Computed values

Mg3Co2Mn2O8 (C2/m), ion: Cu, by: interstitial, directions: 1 / a search for hops corrected in HSE06 (with a learned potential, which alone relaxed some or all structures) / migration barrier for interstitial Cu along the easiest path, by HSE06: 3.99 eV
La4Y2Cu3P3O6 (Cmcm) / r2SCAN meta-GGA / density: 6.02 g/cm³ / energy above competing phases: 14 meV/atom / cohesive energy: 6.06 eV/atom
Hf3NbC3N (Pm-3m) / r2SCAN meta-GGA / formation energy: -1.22 eV per atom
Nb5Rh6Sb6 (Cm) / r2SCAN meta-GGA / density: 8.64 g/cm³ / energy above competing phases: 20 meV/atom / cohesive energy: 5.32 eV/atom / states at Fermi level: 0.45 per eV per atom
RbSc3Ta2W2O16 (C2/c) / HSE06 hybrid DFT / computed band gap: 4.97 eV
pyrite-type MgSe2 (Pa-3) / r2SCAN+rVV10 / volume: 22.3 Å³ per atom
YCu31O48 (R3) / r2SCAN+U / volume: 9.6 Å³ per atom
lanthanum scandate (R3c) / HSE06 hybrid DFT / magnetic moment: 0.00 μB per atom
GeSi6C7 (R3) / HSE06 hybrid DFT / computed band gap: 2.29 eV
Ti2CN (R-3m), V_Ti^0 center / r2SCAN meta-GGA / energy of a vacancy of the least electronegative element: 5.63 eV / change of the net moment by a vacancy: 0.00 μB
Bi2O(SeO3)(SeO4) (C2/c) / HSE06+D3 / computed band gap: 4.07 eV
OsSbSe (P2_1/c) / r2SCAN+rVV10 / volume: 20.0 Å³ per atom